Calculated properties

We ran r2SCAN+rVV10 on ordered AgIn₀.₅Al₀.₅Te₂ (#82) and found that its frequency of the lowest Γ-point optical mode is 27 cm⁻¹ and its highest phonon frequency at Γ with the non-analytical term correction is 315 cm⁻¹.

We ran r2SCAN+rVV10 on KInTe2 (I4/mcm) and found that its frequency of the lowest Γ-point optical mode is 52 cm⁻¹ and its phonon ω_max is 190 cm⁻¹.

We ran r2SCAN+rVV10 on disodium disilicate (#37) and found that its frequency of the lowest Γ-point optical mode is 90 cm⁻¹ and its highest phonon frequency at Γ with the non-analytical term correction is 1247 cm⁻¹.

We ran r2SCAN+rVV10 on SbTeCl (#62) and found that its frequency of the lowest Γ-point optical mode is 14 cm⁻¹, its highest phonon frequency at Γ with the non-analytical term correction is 214 cm⁻¹ and its average polar-mode frequency ⟨ω⟩ is 35 cm⁻¹.

When CuAl2Ge2As5 (C2) is calculated with r2SCAN+rVV10, the frequency of the lowest Γ-point optical mode is 91 cm⁻¹ and the highest phonon frequency at Γ with the non-analytical term correction is 374 cm⁻¹.

When GaInZnSe₄ (#82) is calculated with r2SCAN+rVV10, the frequency of the lowest Γ-point optical mode is 70 cm⁻¹ and the highest phonon frequency at Γ with the non-analytical term correction is 279 cm⁻¹.

When CdHgGeTe₄ (#82) is calculated with r2SCAN+rVV10, the frequency of the lowest Γ-point optical mode is 37 cm⁻¹ and the highest phonon frequency at Γ with the non-analytical term correction is 240 cm⁻¹.

When TaKSiS₅ (#1) is calculated with r2SCAN+rVV10, the frequency of the lowest Γ-point optical mode is 28 cm⁻¹ and the highest phonon frequency at Γ with the non-analytical term correction is 583 cm⁻¹.

We ran r2SCAN+rVV10 on TlNaO (#160) and found that its frequency of the lowest Γ-point optical mode is 113 cm⁻¹, its highest phonon frequency at Γ with the non-analytical term correction is 440 cm⁻¹, its frequency of the softest polar mode is 113 cm⁻¹ and its static birefringence Δn(0) is 1.09.

We ran r2SCAN+rVV10 on Hf₅Ba₅Ge₂S₁₉ (#4) and found that its frequency of the lowest Γ-point optical mode is 28 cm⁻¹, its highest phonon frequency at Γ with the non-analytical term correction is 450 cm⁻¹ and its average polar-mode frequency ⟨ω⟩ is 91 cm⁻¹.

When stibioclaudetite (SbAsO3) (P21/c) is calculated with r2SCAN+D4, the frequency of the lowest Γ-point optical mode is 36 cm⁻¹, the highest phonon frequency at Γ with the non-analytical term correction is 814 cm⁻¹ and the smallest principal static dielectric constant is 7.12.

When defect chalcopyrite zinc selenogallate is calculated with r2SCAN+rVV10, the frequency of the lowest Γ-point optical mode is 82 cm⁻¹, the highest phonon frequency at Γ with the non-analytical term correction is 277 cm⁻¹ and the polar coupling factor 1/ε(∞) − 1/ε(0) is 0.0441.

We ran r2SCAN+rVV10 on PtK₂Te (#63) and found that its frequency of the lowest Γ-point optical mode is -21 cm⁻¹ and its highest phonon frequency at Γ with the non-analytical term correction is 188 cm⁻¹.

We ran r2SCAN+rVV10 on Pa₃NaO₈ (#139) and found that its frequency of the lowest Γ-point optical mode is 118 cm⁻¹ and its highest phonon frequency at Γ with the non-analytical term correction is 675 cm⁻¹.

We ran r2SCAN+D4 on claudetite (arsenious oxide) (#14) and found that its frequency of the lowest Γ-point optical mode is 31 cm⁻¹, its highest phonon frequency at Γ with the non-analytical term correction is 858 cm⁻¹ and its smallest principal static dielectric constant is 6.13.

When bismuth selenide iodide (#11) is calculated with r2SCAN+rVV10, the frequency of the lowest Γ-point optical mode is 23 cm⁻¹ and the highest phonon frequency at Γ with the non-analytical term correction is 178 cm⁻¹.

When K₂SnB₂O₆ (#166) is calculated with r2SCAN+rVV10, the frequency of the lowest Γ-point optical mode is 87 cm⁻¹ and the highest phonon frequency at Γ with the non-analytical term correction is 1398 cm⁻¹.

When NaMo2P4H (P21/m) is calculated with r2SCAN+rVV10, the frequency of the lowest Γ-point optical mode is 69 cm⁻¹ and the highest phonon frequency at Γ with the non-analytical term correction is 2079 cm⁻¹.

We ran r2SCAN+rVV10 on Bi₄Ba₂GeS₁₀ (#135) and found that its frequency of the lowest Γ-point optical mode is 27 cm⁻¹, its highest phonon frequency at Γ with the non-analytical term correction is 411 cm⁻¹ and its average polar-mode frequency ⟨ω⟩ is 70 cm⁻¹.

When HfKS₂ (#166) is calculated with r2SCAN+rVV10, the frequency of the lowest Γ-point optical mode is 117 cm⁻¹ and the frequency of the highest optical mode at q = 0 neglecting LO–TO splitting is 339 cm⁻¹.

When CuC₄N₃ (#4) is calculated with r2SCAN+D4, the frequency of the lowest Γ-point optical mode is 37 cm⁻¹ and the highest phonon frequency at Γ with the non-analytical term correction is 2280 cm⁻¹.

We ran r2SCAN+rVV10 on Ba3CaOCl6 (P63mc) and found that its frequency of the lowest Γ-point optical mode is 51 cm⁻¹, its highest phonon frequency at Γ with the non-analytical term correction is 447 cm⁻¹ and its average polar-mode frequency ⟨ω⟩ is 97 cm⁻¹.

We ran r2SCAN+rVV10 on Hf₂PbRaS₆ (#146) and found that its frequency of the lowest Γ-point optical mode is 48 cm⁻¹, its highest phonon frequency at Γ with the non-analytical term correction is 439 cm⁻¹ and its average polar-mode frequency ⟨ω⟩ is 85 cm⁻¹.

When yttrium sesquibromide (#12) is calculated with r2SCAN+rVV10, the frequency of the lowest Γ-point optical mode is 64 cm⁻¹ and the highest phonon frequency at Γ with the non-analytical term correction is 211 cm⁻¹.

We ran r2SCAN+rVV10 on Mg₂BaF₆ (#123) and found that its frequency of the lowest Γ-point optical mode is 132 cm⁻¹ and its highest phonon frequency at Γ with the non-analytical term correction is 580 cm⁻¹.

When ThCaP₂ (#166) is calculated with r2SCAN+rVV10, the frequency of the lowest Γ-point optical mode is 126 cm⁻¹ and the highest phonon frequency at Γ with the non-analytical term correction is 320 cm⁻¹.

When Au₃RbTe₂ (#164) is calculated with r2SCAN+rVV10, the frequency of the lowest Γ-point optical mode is 20 cm⁻¹ and the highest phonon frequency at Γ with the non-analytical term correction is 207 cm⁻¹.

When B3 aluminium arsenide is calculated with r2SCAN+rVV10, the frequency of the lowest Γ-point optical mode is 360 cm⁻¹ and the highest phonon frequency at Γ with the non-analytical term correction is 401 cm⁻¹.

We ran r2SCAN+rVV10 on potassium selenocyanate (#14) and found that its frequency of the lowest Γ-point optical mode is 38 cm⁻¹ and its highest phonon frequency at Γ with the non-analytical term correction is 2116 cm⁻¹.

When LaSrLiCl₆ (#143) is calculated with r2SCAN+rVV10, the frequency of the lowest Γ-point optical mode is 84 cm⁻¹, the highest phonon frequency at Γ with the non-analytical term correction is 278 cm⁻¹ and the average polar-mode frequency ⟨ω⟩ is 126 cm⁻¹.

When ordered Na₀.₅Li₀.₅AsTe₂ (#166) is calculated with r2SCAN+rVV10, the frequency of the lowest Γ-point optical mode is 28 cm⁻¹ and the highest phonon frequency at Γ with the non-analytical term correction is 293 cm⁻¹.

We ran r2SCAN+rVV10 on gallium oxide bromide (#59) and found that its frequency of the lowest Γ-point optical mode is 66 cm⁻¹ and its highest phonon frequency at Γ with the non-analytical term correction is 727 cm⁻¹.